Simulation summary

At the r2SCAN with HSE06 band edges level, N_{O} in GeO6Si2 (C2/c) (at (0.11, 0.3, 0.15), Wyckoff 8f) (remark: further charges may be stable) shows a 0–0 transition energy for hole capture starting from charge state -1 of 3.56 eV, a dFC (hole capture, initial charge state -1) of 1.17 eV, a ⟨ħω⟩ (h⁺ capture, initial q = -1) of 91 meV, a Huang–Rhys factor (lower bound) for hole capture in the -1 charge state of 12.9, a classical barrier for nonradiative hole capture in charge state -1 of 1.22 eV and an emission peak energy for radiative hole capture in charge state -1 of 2.39 eV.
At the r2SCAN with HSE06 band edges level, O_{Br} in BBa2BrO3 (P-3m1) shows an E_ZPL (electron capture, initial charge 0) of 3.50 eV, a relaxation energy for electron capture in charge state 0 of 1.27 eV, a mean energy of the phonons coupled to electron capture by a center of charge 0 of 27 meV, a lower-bound estimate of the Huang–Rhys parameter S for electron trapping in charge state 0 of 46.5, a classical electron capture barrier for charge state 0 of 0.99 eV and an emission peak energy for radiative electron capture in charge state 0 of 2.24 eV.